According to HSE06, a thin (100)-oriented layer of Hf4Fe (approx. thickness 12 Å, Sc instead of the outermost Hf) has a calculated band gap Eg of 0.00 eV. At the r2SCAN+D3(BJ) level, VPt2S4Te2 (C2/m, No. 12) shows a calculated band gap Eg of 0.00 eV. At the r2SCAN+rVV10 level, Zr3RhNi2Ga3 (P-62m) shows a calculated band gap Eg of 0.00 eV. According to HSE06, a thin (100)-oriented layer of YTe2 (slab thickness of about 11 Å) has a calculated band gap Eg of 0.00 eV. According to HISS+SOC, the (001) surface of YRuO4 (P21/c) (7.2 Å film) (remark: doubtful) has a calculated band gap Eg of 1.11 eV. According to HSE06, Rh4Al(110) (I4/m, No. 87) (film thickness 16.9 Å) has a calculated band gap Eg of 0.00 eV. At the SCAN+rVV10 level, ScPd6Pb2 (P-62m) shows a calculated band gap Eg of 0.00 eV. According to HSEsol, NaH3ZnO3 (P4_2bc, No. 106) has a calculated band gap Eg of 5.04 eV. According to HSE06, HfOsAs(10-10) (P-62m, No. 189) (film thickness 5.6 Å) has a calculated band gap Eg of 0.00 eV. Measurements on bulk HfOsAs (C22 (Fe2P type), P-62m) find a band gap of 0 eV (a metal, no gap). At the r2SCAN level, CoNiCu2(11-20) (R-3m, No. 166) (film thickness 3.7 Å) shows a calculated band gap Eg of 0.00 eV. According to HSE06, Cs5F4Cl(100) (C2/m, No. 12) (film thickness 12.5 Å) has a calculated band gap Eg of 4.88 eV. According to r2SCAN, the (001) surface of CaTiF6 (Fm-3m) (12.3 Å film) has a calculated band gap Eg of 5.12 eV. At the HSE12 level, the (11-20) surface of ZnHfN2 (P3m1) (9.7 Å film) shows a calculated band gap Eg of 3.44 eV. At the HSE12s level, BeHg3S4 (P-43m, No. 215) shows a calculated band gap Eg of 1.51 eV. At the HSE06 level, PtSbTe(001) (P2_13, No. 198) (film thickness 6.5 Å) shows a calculated band gap Eg of 0.00 eV. At the rMS-RPBEl level, CsGaO2 (C2/m, No. 12) shows a calculated band gap Eg of 2.42 eV.